crystal, space group, theory, remark, energy of formation [eV/atom]
trigonal InGaAl6N8, P3m1, PET-OMat-S (machine-learned potential), -, -1.11
Ta4Mo5, I4/mmm, rev-vdW-DF2, doubtful: it includes the strain energy of another functional's geometry, -0.12
rhombohedral Sr2P, R-3m, MACE-MPA-0 (machine-learned potential), -, -0.87
tetragonal Cu8Ge, I4/mmm, mBEEF, doubtful: it includes the strain energy of another functional's geometry, -0.02
rhombohedral Co2PdNi5, R3m, DFT (PBEsol), -, 0.06
tetragonal FeNi5W2, I4/mmm, DFT (PBEsol), -, 0.02
L10 VPt, -, r2SCAN+SOC, -, -0.61
orthorhombic CsNa2F3, Immm, SOGGA, doubtful: it includes the strain energy of another functional's geometry, -2.63